Calculated properties

1. Pt(111) (clean surface), ordered monolayer of the alkyne C14H26 (R-C≡CH → RCC* + ½ H2, R = dodecyl), molecules packed at 3.75 per nm², 1 to a cell: optB88-vdW on rev-vdW-DF2 geometries (remark: this kind of calculation missed its lab check; such changes were mostly too negative; noisy by about 0.05 eV) ΔΦ -2.33 eV
2. wurtzite beryllium oxide, boron on the oxygen site, q = -3: DFT-HSE06 B–Be distance to the 2 nearest Be neighbors 1.68 Å, k_stretch(B–Be) for the 2 nearest Be atoms 14.4 eV/Å², boron–beryllium separation for the 3rd to 4th closest neighbouring beryllium atoms 1.74 Å, spring constant for stretching between boron and the 3rd to 4th closest beryllium atoms 11.0 eV/Å², distance between B and its 5th closest Be neighbour 1.77 Å, spring constant along the line from boron to the 5th closest beryllium atom 7.9 eV/Å²
3. sphalerite-structure ZnO:(Li,B) with 25 at.% Li and 25 at.% B relative to all cations, fully relaxed, single Zn24Li12B12O48 SQS: DFT (LDA) (remark: not checked against measurements) lattice constant a 4.249 Å
4. aqueous-phase Si–Br bond breaking induced by the OH⁻ ion in Si(SiH3)3–Br (model cluster for halogen-etched silicon), 6 extra explicit H2O, [etchant] = 1 M, direct route, no adduct: ωB97M-V/SMD//B3LYP-D4 (remark: this method missed its lab check; no saddle was found, so a constrained structure stands in for it) relative electronic energy of the saddle point, Si-O formation, Si-Br rupture and 2 H transfers, referenced to the infinitely separated reactants -24.0 kJ/mol
5. gas-phase ligand-exchange reaction TaH2I3 + SiH4 → TaH3I2 + SiH3I: transition-state theory with Eckart tunneling on r2SCAN-D4//ωB97X-D3(BJ) (remark: not checked against measurements) log10 of the bimolecular rate constant in cm³/(molecule·s) at 100 °C (high-pressure limit) -25.9, log10 of the bimolecular rate constant in cm³/(molecule·s) at 200 °C (high-pressure limit) -23.3, log10 of the bimolecular rate constant in cm³/(molecule·s) at 300 °C (high-pressure limit) -21.6, log10 of the bimolecular rate constant in cm³/(molecule·s) at 400 °C (high-pressure limit) -20.4
6. Mo [Im-3m], ordered alloy with Cd on 1 of 16 Mo sites, neutral Mo15Cd cell of symmetry Pm-3m, in tension along [100], other stresses relaxed: RPBE true stress σ at a tensile strain of 12.5% 19.9 GPa, true stress σ at a tensile strain of 13.8% 19.3 GPa, true stress σ at a tensile strain of 15% 18.8 GPa
7. Al_4 on hydroxylated monoclinic HfO2(-111) (2.3 terminal, 2.3 bridging OH per nm²), lowest-energy geometry found, no chemical reaction with the support: r2SCAN+rVV10 (remark: this method missed its lab check; rests on an intact structure that is metastable against reacting with the surface) ΔE for detaching one adatom to infinite separation on the surface 0.71 eV, fragmentation energy into adsorbed clusters of 2 and 2 atoms 1.48 eV
8. Os [P63/mmc], free-standing 3.01 nm thick (11-20) film, 22 atomic layers: PBEsol on rescaled r2SCAN geometries (remark: functionals differ widely on its moments) electronic density of states at the Fermi energy, N(E_F) 0.810 states/(eV atom)